Computed values

the Nb-Rh-Co compound NbRhCo4 (F-43m, No. 216) was studied in LDA, where its density of states within about 0.4 eV of the Fermi level equals 1.488 states/eV per atom, its spin polarisation near the Fermi level equals -47.28 % and its largest spin moment on one atom equals 1.248 μB. A (110) surface slab of Ca-Mg-Au-In compound CaMgAuIn (≈12-Å-thick layer, indices in the ordered crystal's lattice basis) was studied in HSE12s, where its density of states within about 0.2 eV of the Fermi level equals 0.457 states/eV per atom. nickel copper sulfide (Ni3Cu3S8) (R-3m, No. 166) was studied in HSEsol, where its density of states within about 0.4 eV of the Fermi level equals 0.452 states/eV per atom. Within HSE06, a neutral Sr vacancy (14-fold site) in Ba2Sr3In5Sn (P-6m2) (33-atom cell) is found to have a density of states within about 0.4 eV of the Fermi level of 0.348 states/eV per atom. Within r²SCAN, a neutral Mg vacancy (VMg) (site 1 of 3) in cesium magnesium cadmium arsenide (CsMg3CdAs3) (Pmm2, No. 25) (supercell of 32 atoms) is found to have a mean outward shift of the defect site's first shell of neighbours of 0.093 Å and a largest shift of a host atom of 0.149 Å. Within PBEsol, Ag substituting for Pt in PtPdSn4 (P4/mmm) (1 in 4) is found to have a substitution energy of 1.51 eV. A (100)-oriented surface of lanthanum tin selenide (LaSnSe) (P4/nmm, No. 129) (4.2-Å-thick slab) was studied in LDA (remark: doubtful: it includes the strain energy of another functional's geometry), where its surface energy equals 0.67 J/m². A (100)-oriented surface of Rh-Ag-Sn compound Rh2AgSn2 (P4/mbm, No. 127) (11.3-Å-thick slab) was studied in AM05, where its density of states within about 0.2 eV of the Fermi level equals 0.558 states/eV per atom.